## Hg3ZnSe4 (I-42m)
r²SCANh results
formation energy from the elements: -0.4 eV atom⁻¹